Computed values

Y5Ga2Sb2 (Cmce) by r²SCAN+rVV10 → density of electronic states at ε_F 0.34 per eV per atom